{"formula": "Ca2Cu3AgSn4", "sg": "P-4m2", "xc": "r²SCAN", "orbital-resolved DOS at E_F for Ca 3d (eV⁻¹ per Ca atom)": 0.28, "orbital-resolved DOS at E_F for Cu 3d (eV⁻¹ per Cu atom)": 0.11, "orbital-resolved DOS at E_F for Ag 4d (eV⁻¹ per Ag atom)": 0.085, "orbital-resolved DOS at E_F for Sn 5s (eV⁻¹ per Sn atom)": 0.064, "orbital-resolved DOS at E_F for Sn 5p (eV⁻¹ per Sn atom)": 0.50}